DFT results

- TaRu$_{5}$ (space group P$\bar{6}$2m, No. 189), (10$\bar{1}$0) face, 16.4 Å film: GGA-PBEsol near-Fermi-level density of states (DOS, window half-width ≈ 0.2 eV) 1.055 states/eV per atom
- Zr$_{5}$FePt$_{2}$ (space group Pbam, No. 55), (100) face, 3.6 Å film: PET-OMat-S (machine-learned potential) surface energy σ 1.30 J m-2
- ZrAuGa, (110)-oriented film, about 13 Å thick, with Al for the outermost Ga: r²SCAN work function φ 4.03 eV
- perovskite YGaO$_{3}$, (100) face, 8.3 Å film: HSE electron affinity 2.92 eV
- Al$_{2}$BP$_{3}$ (space group Imm2, No. 44), (100) face, 7.2 Å film: SevenNet-0+D3(BJ) (machine-learned potential) surface energy σ 1.06 J m-2
- LaBCO (Ba$_{2}$LaCu$_{3}$O$_{7}$) (space group P4mm, No. 99), point defect Br$_\text{O}$ (site 3 of 4), 1 in 28: PBEsol+D3(BJ)+U near-Fermi-level density of states (DOS, window half-width ≈ 0.4 eV) 0.381 states/eV per atom
- ZrCrB (space group P4/nmm, No. 129), neutral point defect V$_\text{Zr}$, 24-atom cell: r²SCAN near-Fermi-level density of states (DOS, window half-width ≈ 0.4 eV) 0.533 states/eV per atom, DOS spin polarization near E$_{F}$ 0.14 %, largest atomic spin magnetic moment 0.201 μB
- Ti$_{2}$Cr$_{2}$C$_{3}$N (space group R$\bar{3}$m, No. 166), neutral point defect Ti$_\text{Cr}$, 32-atom cell, from the pure elements: LDA (remark: doubtful: it includes the strain energy of another functional's geometry) formation enthalpy -2.25 eV
- Sc$_{2}$Sb$_{2}$SeS$_{5}$ (space group Pm, No. 6): r2SCAN+D3(BJ) orientationally averaged effective hole mass (harmonic average) 0.625 m_e, energy relative to the composition-weighted average of ScSbSe$_{3}$ and ScSbS$_{3}$ in their P21/m forms -0.401 meV per atom
- PdPtSi2S6 (space group Cm): rev-vdW-DF2 E$_{onset}$ (α = 10 μm⁻¹) 2.088 eV, R(589 nm) 32.12 %, n(589 nm) 3.544, k at 589 nm 0.485, n(193 nm) 2.147, k at 193 nm 1.762
- MnRuP4 (space group P2/m): vdW-DF-cx total magnetic moment per atom 0.17 μ_B/atom
- Sc2SnN (space group P63/mmc), (11-20) surface, 8.2 Å film: r2SCAN+SOC (remark: doubtful: it includes the strain energy of another functional's geometry) surface energy σ 1.51 J m-2
- Zr$_{2}$WVC$_{4}$ (space group R3m, No. 160), (11$\bar{2}$0) face, 4.7 Å film: GGA-PBEsol surface energy σ 3.21 J m-2
- TaIrSi (space group Pnma, No. 62): TM near-Fermi-level density of states (DOS, window half-width ≈ 0.4 eV) 0.306 states/eV per atom
- tantalum(IV) selenide (TaSe$_{2}$) (space group P$\bar{6}$m2, No. 187), 2D sheet, 2 layers: rVV10 near-Fermi-level density of states (DOS, window half-width ≈ 0.2 eV) 0.849 states/eV per atom
- Cu$_{5}$Al (space group P$\bar{6}$2m, No. 189), (10$\bar{1}$0) face, 11.5 Å film: vdW-DF3-opt2 work function φ 4.76 eV
- B2 CoFe (space group Pm$\bar{3}$m, No. 221), point defect Ti$_\text{Co}$, 1 in 16: LDA (remark: doubtful) near-Fermi-level density of states (DOS, window half-width ≈ 0.4 eV) 1.077 states/eV per atom, DOS spin polarization near E$_{F}$ -63.99 %, total spin magnetic moment of the cell 64.4 μB, largest atomic spin magnetic moment 2.514 μB
- Cr$_{4}$AuGeC$_{2}$ (space group P$\bar{6}$m2, No. 187), (11$\bar{2}$0) face, 5.8 Å film: GGA-PBEsol surface energy σ 2.49 J m-2
- Cs$_{2}$Al$_{2}$P$_{2}$O$_{9}$ (space group P$\bar{1}$, No. 2): HISS calculated maximum gap around the Fermi energy 7.728 eV, calculated energy of the lowest unoccupied state relative to the highest occupied state 7.728 eV
- CdGa$_{5}$Al$_{5}$O$_{16}$ (space group Cm, No. 8), point defect Zn$_\text{Ga}$ (site 3 of 4), 1 in 5: BEEF-vdW total spin magnetic moment of the cell 0.999 μB, largest atomic spin magnetic moment 0.173 μB
- BaSn2Ge2 (space group I4/mmm), (100) surface, 7.4 Å film: GGA-PBEsol (remark: doubtful) near-Fermi-level density of states (DOS, window half-width ≈ 0.2 eV) 0.488 states/eV per atom
- Zr$_{3}$Ti$_{5}$N$_{8}$ (space group F222, No. 22), point defect P$_\text{N}$ (site 2 of 5), 1 in 16: optB86b-vdW near-Fermi-level density of states (DOS, window half-width ≈ 0.4 eV) 0.435 states/eV per atom
- Ba2Pt3AuGa4 (space group P-4m2): rev-vdW-DF2 near-Fermi-level density of states (DOS, window half-width ≈ 0.4 eV) 0.545 states/eV per atom
- Fe$_{5}$Co$_{3}$ (space group R$\bar{3}$m, No. 166), point defect Mn$_\text{Fe}$ (next to 8 Fe), 1 in 20: r²SCAN a-axis lattice constant 4.018 angstrom, unit-cell parameter c 19.70 angstrom, average of the 8 shortest interatomic distances from the doping site 2.500 angstrom, relative change in volume per atom 0.702 %